* ZrTiN2 (zirconium titanium nitride) [P4/mmm], uniaxial strain ε = -0.5% along [001]: PET-OMat-S (machine-learned potential) lowest zone-centre optic mode frequency (negative when imaginary) 217.3 cm⁻¹
* CoSn2 [I4/mcm], +3% biaxial strain in the (001) plane: PET-OMat-S (machine-learned potential) lowest zone-centre optic mode frequency (negative when imaginary) 88.19 cm⁻¹
* lanthanum fluoride [Pnma], uniaxial strain ε = -1% along [100]: PET-OMat-S (machine-learned potential) lowest zone-centre optic mode frequency (negative when imaginary) 77.90 cm⁻¹
* BaCaSn2O6 [P4/mmm]: PET-OMat-S (machine-learned potential) lowest zone-centre optic mode frequency (negative when imaginary) -139.6 cm⁻¹
* Cu2SeTe [P-6m2], ε_biax = -2% in the (0001) plane: MACE-MPA-0 (machine-learned potential) (remark: doubtful: it relaxed to a cell whose proportions differ from the given one's by over 8%) lowest zone-centre optic mode frequency (negative when imaginary) 75.72 cm⁻¹
* CoAl3 [P4/mmm]: EAM (force field) lowest zone-centre optic mode frequency (negative when imaginary) 148.5 cm⁻¹
* MnFeCo2Ni4 [C2/m]: MEAM (force field) lowest zone-centre optic mode frequency (negative when imaginary) 133.7 cm⁻¹
* purple plague (AuAl2) [Fm-3m], uniaxial strain ε = +0.75% along [001]: DFT (PBE) lowest zone-centre optic mode frequency (negative when imaginary) 218.0 cm⁻¹
* Co3Pt [Pm-3m], at 10 GPa: SevenNet-l3i5 (machine-learned potential) lowest zone-centre optic mode frequency (negative when imaginary) 12.96 cm⁻¹
* TiNbGe4 [Amm2]: PET-OMAD-S (machine-learned potential) lowest zone-centre optic mode frequency (negative when imaginary) 90.33 cm⁻¹
* yttrium chloride, freestanding sheet, isotropic in-plane strain of +1.5%: r2SCAN meta-GGA lowest zone-centre optic mode frequency (negative when imaginary) 50.98 cm⁻¹
* lanthanum copper oxyselenide [P4/nmm]: DFT (PBEsol) lowest zone-centre optic mode frequency (negative when imaginary) 57.65 cm⁻¹, relative permittivity ε_r (electronic contribution, averaged over directions) 8.277, n_avg (long-wavelength limit, mean over directions) 2.877
* Cu2GaAlO4 (copper gallium aluminum oxide) [P-3m1], ε_biax = +3.6% in the (10-10) plane: DFT (PBEsol) lowest zone-centre optic mode frequency (negative when imaginary) 72.39 cm⁻¹
* TiTaCSn [P3m1]: SevenNet-l3i5 (machine-learned potential) lowest zone-centre optic mode frequency (negative when imaginary) -68.70 cm⁻¹
* AgCo2Ni [I4/mmm]: EAM (force field) lowest zone-centre optic mode frequency (negative when imaginary) 138.7 cm⁻¹
* Sb2Se3V3 [P-62m]: SevenNet-0 (machine-learned potential) lowest zone-centre optic mode frequency (negative when imaginary) -35.33 cm⁻¹
* SnSi2O6 [C222], on the lattice of GeSi2O6: PET-MAD-S 1.6+D3(BJ) (machine-learned potential) lowest zone-centre optic mode frequency (negative when imaginary) -162.8 cm⁻¹
* intermetallic MnFeCo3Ni3 [P4mm]: SevenNet-l3i5 (machine-learned potential) lowest zone-centre optic mode frequency (negative when imaginary) 131.4 cm⁻¹
* L12 AuCu3, uniaxial strain ε = +1% along [001]: AM05 lowest zone-centre optic mode frequency (negative when imaginary) 129.8 cm⁻¹
* tungsten ditelluride [R3m]: r²SCAN+rVV10 lowest zone-centre optic mode frequency (negative when imaginary) 124.7 cm⁻¹
* tantalum diselenide, freestanding sheet, uniaxial Δa/a_0 = -0.75%, with a the shortest lattice vector: DFT (PBEsol) lowest zone-centre optic mode frequency (negative when imaginary) 135.3 cm⁻¹
* intermetallic IrSn2 [Fm-3m], at 2 gigapascals: DFT (PBE) lowest zone-centre optic mode frequency (negative when imaginary) 146.8 cm⁻¹
* intermetallic Co5Ag6Ni [P3m1]: PET-OMat-S (machine-learned potential) lowest zone-centre optic mode frequency (negative when imaginary) 20.15 cm⁻¹
* Mg2ZnO3 (magnesium zinc oxide) [P-3m1], uniaxial strain ε = +1% along [0001]: DFT-LDA lowest zone-centre optic mode frequency (negative when imaginary) 153.8 cm⁻¹